[TASK] CaLu2O4 in Pnma: calculated band-gap energy = 5.0 eV
[r2SCAN] Al3CrZr24N32 in I4/mmm: calculated band-gap energy = 0.0 eV
[r2SCAN] InTa6S8 in P-3: calculated band-gap energy = 0.0 eV
[HSE06] GeSb2B6N6Te in P3: calculated band-gap energy = 0.7 eV
[HSE06] BaBe8As2P4 in Immm: calculated band-gap energy = 0.0 eV
[r2SCAN] ScRh4Zn3 in R-3m: calculated band-gap energy = 0.0 eV
[r2SCAN] RbBaTiNbO6 in Imm2: calculated band-gap energy = 2.1 eV
[r2SCAN] Os8Al4Ge3Si6 in C2/c: calculated band-gap energy = 0.6 eV
[HSE06] AlAsO4 in Cmmm: calculated band-gap energy = 3.7 eV
[HSE06+D3] (SF3)(BF4) in Pnma: calculated band-gap energy = 7.6 eV
[HSE06] Li2C2O4 in P21/c: calculated band-gap energy = 5.1 eV
[r2SCAN] WO3 in P21: calculated band-gap energy = 2.2 eV [measured: WO3 (phase not stated): band gap 2.8 eV (indirect, approximate)]
[r²SCAN+rVV10] Pt2AuIn3Sn3 in P3m1: calculated band-gap energy = 0.0 eV
[HSE06] Cs2AuIn3Te6 in C2/c: calculated band-gap energy = 1.7 eV
[HSE06] Dy3BiO3 in P-1 (remark: 4f levels left out): calculated band-gap energy = 0.5 eV
[r²SCANh] Bi3AlO6 in Cmc21: calculated band-gap energy = 3.8 eV